DFT results

Compound	Symmetry	Functional	Colour parameter L*	CIELAB a*	b* (CIELAB color)	C* value in CIELAB color space
Ta₂Ni₇	C2/m	DFT-r2SCAN	81	4	-1	4
Y2RhIr3Si4	P-4m2	DFT-r2SCAN	75	2	5	5